Simulation summary

| crystal | space group | case | method | remark | defect formation enthalpy ΔHf [eV] |
|---|---|---|---|---|---|
| Cd3Hg3Se5Te | P3m1 | neutral Se vacancy (site 3 of 5), 36-atom cell, from the pure elements | PBEsol | - | 2.2 |
| monoclinic SnSi4CGe4 | Cm, monoclinic | neutral Va_Ge (site 4 of 4), vs. pure elements, 30 atoms/cell | SevenNet-0 (machine-learned potential) | - | 1.3 |
| trigonal ordered In0.75Ga0.25Se0.5S0.5 | P3m1, trigonal | neutral Va_In (site 2 of 3), (0001) biaxial strain ε = +1.5%, 32-atom cell, relative to the pure elements | r2SCAN+D3(BJ)-ATM | doubtful: it includes the strain energy of another functional's geometry | 3.0 |
| hexagonal SrPtAs | P63/mmc, hexagonal | neutral Va_Sr, vs. pure elements, 24 atoms/cell | PBE | - | 4.0 |
| WVS2Se2 | P-6m2 | neutral Se vacancy, 24-atom cell, from the pure elements | PBE+D3(BJ) | - | 2.9 |
| trigonal GeSc4Te7 | P-3m1, trigonal | neutral Va_Sc (site 2 of 2), vs. pure elements, 36 atoms/cell | LDA | doubtful: it includes the strain energy of another functional's geometry | 4.6 |
| tetragonal ordered PbS0.5Se0.5 | P4/nmm, tetragonal | neutral Pb_Se, vs. pure elements, 32 atoms/cell | SevenNet-l3i5 (machine-learned potential) | - | 2.4 |
| vacancy-ordered double perovskite Rb2PtCl6 | Fm-3m, cubic | neutral Va_Cl, vs. pure elements, 36 atoms/cell | SevenNet-0 (machine-learned potential) | - | 0.9 |
| trigonal Zn3SeTe2 | P3m1, trigonal | neutral Se_i, vs. pure elements, 24 atoms/cell | PBE | - | 1.6 |
| monoclinic ordered BiSbSe0.5Te2.5 | Cm, monoclinic | neutral Va_Bi (site 1 of 2), vs. pure elements, 30 atoms/cell | r2SCAN+rVV10 | doubtful: it includes the strain energy of another functional's geometry | 2.4 |
| orthorhombic ordered Hf0.25Zr0.75O2 | Pmm2, orthorhombic | neutral Va_O (site 6 of 6), vs. pure elements, 24 atoms/cell | LAK | doubtful: it includes the strain energy of another functional's geometry | 6.2 |
| Ge3SiO8 | Immm | neutral Si-on-Ge antisite (site 2 of 2), 36-atom cell, from the pure elements | PBE | doubtful | -2.8 |